First-principles data

Ge2TeSe4S2 [No. 5] (-3% axial strain in the [010] direction) was studied in rVV10, where its D(E) averaged from about 0.2 eV below to about 0.2 eV above E_F equals 0.207 states/eV per atom, its strain-induced change in total energy equals 4.722 meV per atom and its uniaxial stress (+ tensile, − compressive) equals -2.131 GPa. Within r2SCAN meta-GGA, NbB3 [R-3m] is found to have a D(E) averaged from about 0.2 eV below to about 0.2 eV above E_F of 0.390 states/eV per atom. Within DFT-LDA, TiTa3Nb2C3 [No. 156] is found to have a D(E) averaged from about 0.2 eV below to about 0.2 eV above E_F of 0.547 states/eV per atom. Within HSE12s, Zr2B [R-3m] is found to have a D(E) averaged from about 0.2 eV below to about 0.2 eV above E_F of 0.445 states/eV per atom. Within r2SCAN meta-GGA, Ca3AlO [Pm-3m] (on the lattice of Ca3InO) is found to have a D(E) averaged from about 0.2 eV below to about 0.2 eV above E_F of 0.655 states/eV per atom. Within optB88-vdW, VNbCN [No. 109] is found to have a D(E) averaged from about 0.2 eV below to about 0.2 eV above E_F of 0.674 states/eV per atom. Within r2SCAN+D3(BJ)-ATM, BaPdGe3 [No. 107] (-3% axial strain in the [110] direction) is found to have a D(E) averaged from about 0.2 eV below to about 0.2 eV above E_F of 0.365 states/eV per atom, a strain-induced change in total energy of 6.155 meV per atom and a uniaxial stress (+ tensile, − compressive) of -3.058 GPa. MnAl2 [P4/mmm] was studied in r2SCAN+SOC, where its D(E) averaged from about 0.2 eV below to about 0.2 eV above E_F equals 0.452 states/eV per atom, its largest single-site spin moment (m_max) equals 2.260 μB and its highest atom-resolved orbital moment m_L in absolute value equals 0.004 μB. Within DFT (PBEsol), ordered Sn0.5Ge0.25Si0.25 [No. 5] (uniaxially strained by +2.4% along [100], zero transverse strain) is found to have a D(E) averaged from about 0.2 eV below to about 0.2 eV above E_F of 0.029 states/eV per atom, a strain-induced change in total energy of 5.111 meV per atom and a uniaxial stress (+ tensile, − compressive) of 2.422 GPa. Within DFT (PBEsol), Ta3In [No. 123] is found to have a D(E) averaged from about 0.2 eV below to about 0.2 eV above E_F of 0.555 states/eV per atom and a Fermi velocity averaged over the Fermi surface of 3.610 10⁵ m/s. La4Al4SeS [C2/m] was studied in HISS+SOC, where its D(E) averaged from about 0.2 eV below to about 0.2 eV above E_F equals 0.312 states/eV per atom. CoNi3 [No. 166] (+2.4% equibiaxial strain in (0001), other strain components zero) was studied in r2SCAN+rVV10, where its D(E) averaged from about 0.2 eV below to about 0.2 eV above E_F equals 1.142 states/eV per atom, its Fermi velocity averaged over the Fermi surface equals 3.249 10⁵ m/s, its degree of spin polarisation around E_F equals -75.23 %, its largest single-site spin moment (m_max) equals 1.979 μB, its strain-induced change in total energy equals 20.53 meV per atom and its direction-averaged in-plane stress σ_ip (positive for tension) equals 11.88 GPa. When unstrained CoNi3 (Fm-3m) is measured, the ordered moment is 1.9 μB (for Co, neutron diffraction).